O6Sr2TiZr [I4/m, tetragonal], (1 0 0) slab, thickness t = 11.4 Å | PBE | surface energy: 0.92 J/m2
CoFe4, thin (100)-oriented layer, ~11 Å thick ({211} of the parent cubic lattice) | PBEsol | work function: 4.28 eV
rock-salt titanium nitride [Fm-3m, cubic], v_N^0 defect, periodic cell with 54 atoms | LDA | mean outward shift of the defect site's first shell of neighbours: 0.085 Å | largest shift of a host atom: 0.085 Å
AgCu3Ru4 [R-3m, rhombohedral] | PBE | formation energy: 0.38 eV/atom
Mo3Ta2W [Amm2, orthorhombic], (0 1 0) slab, thickness t = 4.6 Å | r²SCAN | work function: 4.61 eV
AsCd2MgP [P3m1, trigonal], (11-20) slab, thickness t = 6.3 Å | PET-OMat-S (machine-learned potential) | surface energy: 0.52 J/m2
C4PdPtRb4 [C2/m, monoclinic], (0 1 0) slab, thickness t = 5.3 Å | r²SCAN (remark: doubtful: it includes the strain energy of another functional's geometry) | surface energy: 0.28 J/m2
AlGa3O6 [Cm, monoclinic] | r²SCAN (remark: doubtful: it includes the strain energy of another functional's geometry) | formation energy: -2.33 eV/atom